Calculated properties

Crystal & observed & Method & a [angstrom] & Density [g/cm^3] & Average nearest-neighbor distance ⟨d$_{NN}$⟩ [angstrom] \\
\hline
pyrite-type ruthenium disulphide & a = 5.6 Å (pyrite, 298 K, X-ray diffraction), density 6.248 g/cm³ (laurite, X-ray density) & GGA-PBEsol & 5.579 & 6.317 & 2.242 \\